First-principles data

crystal & space group & case & theory & remark & result & lab value \\
\hline
BaScCuSe3 & P21/m & - & PBEsol & - & shear modulus (VRH average) 30.32 GPa; polycrystalline Young's modulus (Hill) 76.22 GPa; ν$_{VRH}$ 0.257; speed of sound (longitudinal, polycrystalline) 4.085 km s⁻¹; polycrystalline shear wave velocity 2.337 km s⁻¹ & - \\
rhombohedral Na$_{2}$O$_{6}$TeZr(11-20) surface & No. 148 & 5.5 Å film & OFR2 & doubtful: it includes the strain energy of another functional's geometry & surface energy σ 1.14 J m⁻² & - \\
monoclinic BF$_{6}$K$_{2}$ & No. 8 & - & BEEF-vdW & - & D(E) averaged from about 0.4 eV below to about 0.4 eV above E$_{F}$ 0.297 states/eV per atom & - \\
SnO2 & Fd-3m & - & LAK & doubtful: it includes the strain energy of another functional's geometry & formation energy from the elements -1.74 eV atom⁻¹ & SnO2 (cassiterite, P42/mnm): formation enthalpy = -581 kJ/mol (298 K) \\
ZrTiSn & - & (001) film, about 8 Å thick (on the ordered crystal's own axes), with Si for the outermost Sn & PBEsol & - & WF 3.58 eV & - \\
Y2C3N6 & C2/m & Mn substituting for Y, 1 in 6 & PBEsol & - & substitution energy E$_{sub}$ 6.30 eV & - \\
orthorhombic CuGaZn$_{3}$(010) surface & No. 63 & 5.7 Å film & r2SCAN & - & WF 4.06 eV & - \\
monoclinic HfMnO$_{4}$ & No. 13 & N$_{O}$ (next to 2 Hf and 1 Mn), 1 in 16 & PBEsol & not the ground state & total spin magnetic moment of the cell 11 Bohr magnetons; maximum spin magnetic moment on a single atom 2.435 Bohr magnetons & - \\
trigonal K$_{3}$O$_{9}$ScTa$_{2}$ & No. 164 & W$_{Ta}$, 25% W & LDA & - & D(E) averaged from about 0.4 eV below to about 0.4 eV above E$_{F}$ 0.459 states/eV per atom & - \\
hexagonal CGa$_{2}$Mo$_{2}$ & No. 194 & Ni$_{Ga}$, 1 in 16 & HSE12s & - & D(E) averaged from about 0.4 eV below to about 0.4 eV above E$_{F}$ 0.372 states/eV per atom & - \\
La2TaNbO8 & P2 & P substituting for O (site 1 of 4), 6.25% P & PBEsol & - & total spin magnetic moment of the cell 1 Bohr magnetons; maximum spin magnetic moment on a single atom 0.289 Bohr magnetons & - \\
monoclinic HOSY(010) surface & No. 11 & 9.7 Å film & SCAN+rVV10 & doubtful: it includes the strain energy of another functional's geometry & surface energy σ 0.92 J m⁻² & - \\
monoclinic Rb$_{2}$S$_{2}$Se$_{2}$SrZn$_{2}$ & No. 8 & - & r2SCAN & - & formation energy from the elements -1.42 eV atom⁻¹ & - \\
tetragonal PtSi$_{2}$Zr$_{2}$ & No. 127 & - & BEEF-vdW & - & D(E) averaged from about 0.4 eV below to about 0.4 eV above E$_{F}$ 0.443 states/eV per atom & - \\
trigonal AlAs$_{3}$In$_{7}$Sb$_{5}$ & No. 156 & neutral Al$_{i}$, 48-atom cell, from the pure elements & SG4 & doubtful & formation enthalpy 1.26 eV & - \\
tetragonal AsNi$_{5}$Te$_{2}$ & No. 139 & - & r²SCAN+D3(BJ) & - & calculated band gap 0.00 eV & - \\
orthorhombic H$_{4}$PtSr & No. 71 & - & PET-OMat-S+D3(BJ) (machine-learned potential) & without LO-TO splitting & ω$_{max}$(Γ) 2071 cm^-1 & - \\
cubic ordered Hf$_{0.5}$Zr$_{0.5}$V$_{2}$ & No. 216 & neutral Va$_{V}$, 24-atom cell & r²SCAN+SOC & - & D(E) averaged from about 0.4 eV below to about 0.4 eV above E$_{F}$ 1.703 states/eV per atom & - \\
trigonal HfPtTe$_{4}$ & No. 164 & neutral Vac$_{Te}$ (next to 3 Hf), 24-atom cell & r²SCAN+rVV10 & - & average outward breathing displacement of the defect's nearest neighbours 0.418 Å; maximum host-atom displacement 0.497 Å & - \\
BaZnAl3 & I4mm & Cd substituting for Al (5-fold site), 1 in 15 & r2SCAN & - & D(E) averaged from about 0.4 eV below to about 0.4 eV above E$_{F}$ 0.359 states/eV per atom & - \\
FrVTe2 & C2/c & Cs substituting for Fr, 25% Cs & MS-PBEl & - & total spin magnetic moment of the cell 8 Bohr magnetons; maximum spin magnetic moment on a single atom 2.059 Bohr magnetons & - \\
beta-gallium monosulfide & No. 194 & I$_{S}$, 1 in 16 & r²SCAN+rVV10+SOC & doubtful: it includes the strain energy of another functional's geometry & substitution energy E$_{sub}$ 2.12 eV & - \\
orthorhombic Mn$_{3}$Rb$_{2}$Se$_{4}$ & No. 72 & - & HSE06 & not the ground state & calculated maximum gap around the Fermi energy 2.306 eV; calculated ε(lowest unoccupied) − ε(highest occupied) 2.306 eV; maximum spin magnetic moment on a single atom 4.564 Bohr magnetons & - \\
tetragonal Au$_{3}$La$_{2}$RhZn$_{4}$ & No. 115 & neutral La$_{Au}$ (4-fold site), 30-atom cell, from the pure elements & r2SCAN & - & formation enthalpy 1.36 eV & - \\